{"compound": "Ge₂Bi₅", "space_group": "No. 11", "method": "r²SCAN+rVV10", "volume per atom [Å³ per atom]": 32.5}
{"compound": "BaClF₅", "space_group": "No. 140", "method": "r2SCAN", "E_f [eV atom⁻¹]": -2.13}
{"compound": "Mn₂Rh₂S₅ (manganese rhodium sulfide)", "space_group": "No. 156", "method": "r²SCAN+U", "calculated energy band gap [eV]": 0.55}
{"compound": "Ni-Rh-Zn compound Ni₂Rh₂Zn", "space_group": "No. 139", "method": "r2SCAN", "volume per atom [Å³ per atom]": 12.5}
{"compound": "Sr₃In₂N₄ (strontium indium nitride)", "space_group": "No. 12", "system": "NM calculation", "method": "r2SCAN", "density ρ [g/cc]": 5.44, "cohesion energy [eV atom⁻¹]": 3.82}
{"compound": "BiNbSb2Te6", "space_group": "P31m", "method": "r²SCAN+rVV10", "E_f [eV atom⁻¹]": -0.16}
{"compound": "TiNb₄Te₈ (titanium niobium telluride)", "space_group": "No. 194", "method": "PBEsol", "density ρ [g/cc]": 7.50, "electronic DOS g(EF) [per eV per atom]": 0.39}
{"compound": "Al3RhO6", "space_group": "P21/c", "method": "r²SCAN+rVV10", "E_f [eV atom⁻¹]": -2.72}